Calculated properties

| compound | space group | theory | occupied Th 5f band centre relative to the VBM [eV] | 4p-projected electron count per Se site in the occupied bands | occupied Se 4p band centre relative to the VBM [eV] |
|---|---|---|---|---|---|
| AuCsSe3Th | Cmcm, orthorhombic | r2SCAN+rVV10 | -1.24 | 4.6 | -2.24 |